[r2SCAN] Pb3Nb2O8 (space group C2) (remark: doubtful): m_e* = 1.11 m0
[r²SCAN+rVV10] Pb₂ScTaO₆ (space group Pmm2, #25): m_e* = 0.33 m0
[PBE] InI (space group Pm3̄m, #221): m_e* = 0.30 m0
[PBEsol] Rb₂CuSbCl₆ (space group P3̄m1, #164): m_e* = 0.61 m0
[PBEsol] Cs₂Cu₂TiSe₄ (space group P4₂/mcm, #132), P = 1 GPa: m_e* = 0.74 m0
[RPBE] Sc₅InN₆ (space group C2/m, #12): m_e* = 0.27 m0
[PBEsol] CdMg₂SeTe₂ (space group P3m1, #156): m_e* = 0.13 m0
[PBEsol] Ga₅Al₂PAs₆ (space group R3m, #160): m_e* = 0.05 m0
[RPBE] ordered Cd₀.₅Hg₀.₅Br₂ (space group C2/m, #12), same cell size and shape as CdHgCl₄: m_e* = 0.25 m0
[PBE] HfGeO₄ (space group Cmmm, #65), biaxially strained by +2% in the (001) plane, cell otherwise fixed: m_e* = 0.34 m0
[PBE+D3(BJ)] HfSnSSe₃ (space group P3m1, #156), biaxially strained by +2% in the (0001) plane, cell otherwise fixed: m_e* = 0.41 m0
[PBE] HfSi₂O₆ (space group C222, #21): m_e* = 0.58 m0